Cu2CdTiS4 (I-42m, #121) by PBEsol → bulk modulus 83 GPa
Ge3Si3N8 (P-6), O substituting for N (next to 3 Si), 1 in 16 by PBE → computed maximum bandgap in the neighbourhood of the Fermi energy 2.426 eV, computed energy gap between occupied and unoccupied states 0.000 eV
ScNbC2 (R-3m, #166), O_i^× center, 28-atom cell, from the pure elements by MACE-MPA-0 (machine-learned potential) → E_form -0.57 eV
GeS2 (P42/nmc), neutral Ge-on-S antisite, 24-atom cell, S-rich by revPBE+D3(BJ) (remark: doubtful: it includes the strain energy of another functional's geometry) → E_form 2.69 eV
ZrTiN2 (R-3m), (10-10) surface, 5.3 Å film by optB86b-vdW → vacuum work function 3.98 eV
TiGeCSi (P3m1, #156), (11-20) surface, 7.3 Å film by PBEsol → mean nearest-neighbor separation 2.040 Å, film thickness (nucleus to nucleus) 7.181 Å, minimum interatomic distance 1.858 Å
ordered In0.5Ga0.5Se (P63mc, #186) by PBE+D3(BJ) → electron band mass 0.08 m_0
W2MoS3Se3 (Cm, #8), two-dimensional (2D) nanosheet, 2 layers by rev-vdW-DF2 (remark: doubtful) → IP 5.55 eV